Computed values

a free-standing (111) film of 3 cation layers cut from polar orthorhombic (Pca21) ZrO2, polar axis c, with 1 × (F⁻ added on the positive face and O replaced by F on the negative face) per 46 Å² cell | r2SCAN+rVV10 (remark: not checked against measurements) | surface stress σs parallel to the 7.17 Å side of the cell (+ tensile, − compressive): 4.11 N/m | τ⊥ (surface stress normal to the 7.17 Å cell edge, tension positive): 2.94 N/m | absolute in-plane shear surface stress parallel to the 7.17 Å cell edge: 0.18 N/m